| formula | space group | system | method | remark | log10 of the vacancies per host atom needed to trap half of the C (100 °C) | log10 of the vacancies per host atom needed to trap half of the C (400 °C) | log10 of the vacancies per host atom needed to trap half of the C (800 °C) |
|---|---|---|---|---|---|---|---|
| hafnium nitride | Fm-3m | C bound to the N vacancy | PBEsol on rescaled r²SCAN geometries | not checked against measurements | -84.7 | -46.7 | -29.0 |